## RbIF₄ (I4/mcm)
DFT-HSE06 results
theoretical VBM–CBM gap: 4.57 eV

## zinc telluride (F4̄3m)
DFT-HSE06 results
theoretical VBM–CBM gap: 2.15 eV
experiment: band gap = 2.25 eV (sphalerite, at Γ)